Simulation summary

GdTaO4 in P2/c
functional: DFT (r2SCAN)
remark: without LO-TO splitting
ω$_{max}$(Γ): 808 cm^-1

W3VC2N2 in R-3m
functional: DFT (r2SCAN)
electronic density of states near the Fermi level (within about 0.2 eV): 0.604 states/eV per atom

Cu2MnSiSe4 in I-42m, +1.6% biaxial strain in the (001) plane
functional: DFT (LDA)
total magnetic moment per atom: 0.62 μ_B/atom

ordered CsPbICl$_{1.5}$Br$_{0.5}$ in Amm2, orthorhombic, [100]–[001] shear strain: +5.4%
functional: WC
theoretical band gap: 1.68 eV